Calculated properties

orthorhombic Zr2Mn5B4 [Fmmm, no. 69] by DFT-r2SCAN => zirconium 4d occupation number per atom 3.0, band center ε_4d − EF of occupied Zr states -2.56 eV, manganese 3d occupation number per atom 5.7, band center ε_3d − EF of occupied Mn states -2.59 eV, boron 2p occupation number per atom 2.7, band center ε_2p − EF of occupied B states -3.54 eV
tetragonal RbLiHgSe2 [I-4m2, no. 119] by r²SCAN+rVV10 => rubidium 4p occupation number per atom 6.0, occupied Rb 4p band center relative to the valence band maximum -10.80 eV, mercury 5d occupation number per atom 10, occupied Hg 5d band center relative to the valence band maximum -6.58 eV, selenium 4p occupation number per atom 5.1, occupied Se 4p band center relative to the valence band maximum -1.72 eV
orthorhombic LiBa2PaS5 [Cmc2_1, no. 36] by r²SCAN+rVV10 => barium 5p occupation number per atom 6.0, occupied Ba 5p band center relative to the valence band maximum -11.71 eV, protactinium 6d occupation number per atom 2.8, protactinium 5f occupation number per atom 1.7, occupied Pa 5f band center relative to the valence band maximum -1.33 eV, sulfur 3p occupation number per atom 4.9
Ba2MgRe2N6 [R-3m] by DFT-r2SCAN => barium 5p occupation number per atom 6.0, occupied Ba 5p band center relative to the valence band maximum -12.36 eV, rhenium 5d occupation number per atom 4.6, occupied Re 5d band center relative to the valence band maximum -3.94 eV, nitrogen 2p occupation number per atom 4.2, occupied N 2p band center relative to the valence band maximum -2.39 eV
monoclinic BaZnTiF7 [P2_1/c, no. 14] by r²SCAN+U => barium 5p occupation number per atom 6.0, occupied Ba 5p band center relative to the valence band maximum -12.39 eV, zinc 3d occupation number per atom 10, occupied Zn 3d band center relative to the valence band maximum -5.88 eV, titanium 3d occupation number per atom 1.9, occupied Ti 3d band center relative to the valence band maximum -3.53 eV
ABW-type CsCoPO4 [P2_1/c, no. 14] by r²SCAN+U => cesium 5p occupation number per atom 6.0, occupied Cs 5p band center relative to the valence band maximum -7.02 eV, cobalt 3d occupation number per atom 7.2, occupied Co 3d band center relative to the valence band maximum -2.49 eV, phosphorus 3p occupation number per atom 1.1, occupied P 3p band center relative to the valence band maximum -5.64 eV
orthorhombic Y2Ni9In [Cmmm, no. 65] by DFT-r2SCAN => indium 5p occupation number per atom 2.5, band center ε_5p − EF of occupied In states -3.49 eV
monoclinic La8IrPt2 [C2/m, no. 12] by DFT-r2SCAN => lanthanum 5d occupation number per atom 2.2, band center ε_5d − EF of occupied La states -1.59 eV, lanthanum 4f occupation number per atom 0.1, band center ε_4f − EF of occupied La states -1.84 eV, iridium 5d occupation number per atom 7.9, band center ε_5d − EF of occupied Ir states -2.94 eV